DFT results

Within PBEsol, lanthanum orthoniobate (P4/nbm, No. 125) is found to have an E_f of -3.19 eV atom⁻¹.
Hf4SiP (I422, No. 97) was studied in r²SCAN, where its DOS within ~0.2 eV of EF equals 0.309 states/eV per atom, its isotropically averaged Drude plasma energy equals 3.818 eV, its Drude plasma frequency for light polarized in the basal plane equals 2.247 eV, its c-axis Drude plasma frequency equals 5.801 eV, its ρ × λ (directional average) equals 20.52 10⁻¹⁶ Ω m² and its ab-plane ρ × λ equals 46.32 10⁻¹⁶ Ω m².